Computed values

Q: What does DFT-r2SCAN give for orthorhombic CrSnAgSe3(010) (Cmcm) (7.2 Å film)?
A: The CBM depth below vacuum is 4.72 eV.

Q: What does r2SCAN50 give for Ga substituting for Al in SrAl2P2 (P63/mmc) (1 in 12)?
A: The calculated E_gap (HOMO-LUMO) is 2.578 eV.

Q: What does BLYP give for a neutral La-on-Sc antisite in La2Sc2Ge2N (I4/mmm) (35-atom cell, from the pure elements) (remark: doubtful: it includes the strain energy of another functional's geometry)?
A: The E_f is 2.24 eV.

Q: What does DFT-PBEsol give for Pt_V in spinel VMg2O4 (1 in 4)?
A: The length of lattice vector a is 8.418 angstrom, the ⟨d_NN⟩ (dopant site, 4-fold coordination) is 2.080 angstrom and the relative variation of the volume per atom is 3.298 %.

Q: What does rVV10 give for a neutral Re interstitial in Mo3ReS4Se4 (Imm2) (24-atom cell) (remark: doubtful: the cells may differ in a second way, such as a distortion that only some of them made, so their differences needn't come from the stated change)?
A: The DOS within ~0.4 eV of E_F is 0.224 states/eV per atom.

Q: What does DFT-r2SCAN give for rhombohedral Tc2RbCsF12 (R-3m) (remark: doubtful: two programs disagree under PBEsol)?
A: The cell length c is 15.45 angstrom and the mean Rb–neighbor distance (12 nearest neighbors) is 3.012 angstrom.

Q: What does PET-MAD-S 1.6+D3(BJ) (machine-learned potential) give for tetragonal Hg2Cd3S4Se(100) (I-4m2) (4.2 Å film)?
A: The surface formation energy is 0.41 J/m2.

Q: What does DFT-HSE06 give for triclinic InTlAs2P4Se12 (P1)?
A: The volume is 29.0 A^3/atom.

Task: estimate the DFT-r2SCAN result for rhombohedral Al4InP4As(11-20) (R3m) (5.9 Å film).
Answer: IP 5.67 eV

Task: estimate the SG4 result for H_i (q = 0) in tetragonal Ga2ZnCu9 (P4/mmm) (48-atom cell).
Answer: DOS within ~0.4 eV of E_F 0.280 states/eV per atom

Q: What does DFT-HSE06 give for rhombohedral Bi2LiK2Cs3 (R-3m)?
A: The volume is 44.6 A^3/atom.

Q: What does DFT-PBEsol give for tetragonal Au5Pt4(110) (I4/mmm) (12.1 Å film) (remark: doubtful)?
A: The DOS within ~0.2 eV of E_F is 0.804 states/eV per atom.

Q: What does DFT-r2SCAN give for Ca3Al4Sn2 (P31m)?
A: The DOS within ~0.4 eV of E_F is 0.314 states/eV per atom.

Task: estimate the TM result for Vac_V (q = 0) in cubic WV6Si (Pm-3) (32-atom cell).
Answer: DOS within ~0.4 eV of E_F 1.018 states/eV per atom

Q: What does WC give for a neutral Sr-on-Bi antisite in SrBi2O6 (P-31m) (27-atom cell)?
A: The total magnetization of the cell is 3 μ_B and the maximum spin magnetic moment on a single atom is 0.431 μ_B.

Q: What does HSEsol give for trigonal Mo4W3Nb2(11-20) (P-3m1) (6.7 Å film)?
A: The work function is 4.85 eV.

Q: What does r2SCAN+SOC give for Ge_Sb in tetragonal Sn3Mg4Ba2Sb (P-4m2) (1 in 4) (remark: doubtful: it includes the strain energy of another functional's geometry)?
A: The substitution energy is 0.67 eV.

Q: What does DFT-r2SCAN give for the (11-20) surface of MgHg3Te4 (R3m) (9.2 Å film)?
A: The surface formation energy is 0.19 J/m2.

Task: estimate the vdW-DF-cx result for rhombohedral ZnRh4Zr2Sc(11-20) (R-3m) (11.2 Å film).
Answer: DOS within ~0.2 eV of E_F 0.600 states/eV per atom

Q: What does PBEsol+SOC give for tetragonal TiNdGe (P4/nmm)?
A: The magnetic moment is 1.29 μB/atom.

Q: What does DFT-PBEsol give for hexagonal Bi2AuMg6 (P-62m)?
A: The calculated band gap is 0.00 eV.

Task: estimate the DFT-HSE06 result for Ta substituting for Ti in TiPtNiZn (I-4m2) (1 in 8).
Answer: DOS within ~0.4 eV of E_F 0.515 states/eV per atom

Q: What does DFT-HSE06 give for Cl_S (site 2 of 3) in rhombohedral Cd5S3Te2 (R3m) (1 in 12)?
A: The calculated widest gap in the density of states around E_F is 0.438 eV and the calculated E_gap (HOMO-LUMO) is 0.000 eV.
Experimentally, CdS0.6Te0.4 (alloy) has an optical gap of 1.54 eV (film, direct allowed transition, Tauc plot).

Q: What does mBEEF give for monoclinic Sn2PbK2Se4 (C2/m)?
A: The volume is 31.8 A^3/atom.